Computed values

Crystal & System & Theory & Remark & Change in transition-state energy from the clean surface, with both energies relative to the gas [eV] \\
\hline
reaction Ru(chd)(CO)3* → Ru(cyclo[CH2CHCHCHCHCH])(CO)3* + H* on Ru(10-15) precovered with 11.8 H per nm² & 1.69 nm² cell, chd: 1,3-cyclohexadiene & rev-vdW-DF2 & this method missed its lab check on clean surfaces' barriers; it binds differently on the clean surface & 1.50 \\
dissociation step *Ir(CH₂CHCH₂)₃ → *Ir(CH₂CHCH₂)₂ + *CH₂CHCH₂ on O/Ir(111) with 5.0 O atoms per nm² already on the surface & surface cell area 1.61 nm² & r²SCAN+rVV10//rev-vdW-DF2 & the same calculation in rev-vdW-DF2 missed its lab check on clean surfaces' barriers; DFT didn't follow the whole path; the clean surface's value is doubtful; it binds differently on the clean surface & 0.09 \\
dissociation of adsorbed Cp2MoH2 into adsorbed CpMoH2 and Cp on the Mo(110) surface bearing 11.4 O per square nanometre & surface cell area 1.75 nm² & RPBE//rev-vdW-DF2 & the layer has a lower arrangement that the search missed; the barrier may be far too high, as the path may not begin at the reactant's lowest pose; the saddle has no imaginary mode on a rigid slab; the layer rearranges into a higher form than its reference, and a lower one may exist; the clean surface was searched harder than the layer & 3.26 \\